Ca2SiO4 (space group P2_1/m) by DFT-r2SCAN => smallest separation between any calcium atom and another atom 2.285 Å